## BiMgVO5 (P21/c), Mo on V's site, in the growth that favours it most
r2SCAN with HSE06 band edges results
remark: further charges may be stable
formation energy with Fermi level at valence band top (charge +1): -2.43 eV
formation energy with Fermi level at valence band top (charge 0): 0.82 eV
formation energy with Fermi level at valence band top (charge -1): 5.27 eV

## orthorhombic Ga6Ca5O14 (Cmc2_1, orthorhombic), manganese substituting for gallium, 8b (0.14 0.15 0.74), allowed μi giving the lowest defect E_form
r2SCAN with HSE06 band edges results
formation energy with Fermi level at valence band top (charge 0): 1.05 eV